Computed values

* orthorhombic DyCa₂Si₃(100) surface in Pnma: DFT-r2SCAN surface energy γ 1.12 J/m^2
* TaMnFeSi in F-43m, (331) surface, no spin: DFT-r2SCAN (remark: may be polar) surface energy γ 3.31 J/m^2
* hexagonal LuHSe(101̄1) surface in P6̄m2: r2SCAN+rVV10 surface energy γ 1.20 J/m^2
* tetragonal Ag₂SrGe₂(103) surface in I4/mmm: DFT-PBE surface energy γ 0.70 J/m^2
* tetragonal NiCuCsSe₂(001) surface in I4̄m2: DFT-PBE surface energy γ 0.22 J/m^2
* rutile-type RuO₂(110) surface: DFT-PBE surface energy γ 1.10 J/m^2
* CrB-type CaSi in Cmcm, (010) surface: DFT-r2SCAN surface energy γ 0.55 J/m^2
* monoclinic ZrScTe₄(001) surface in P2/m: DFT-PBE surface energy γ 0.04 J/m^2